Calculated properties

| Formula | Symmetry | Method | Calculated energy band gap [eV] |
|---|---|---|---|
| CaLa2ZnTi2O9 | #14 | HSE06 | 4.58 |